Simulation summary

WMoS<sub>4</sub> (Pm), 2D sheet, 4L by PBE+D3(BJ) => cleavage energy 0.57 J/m²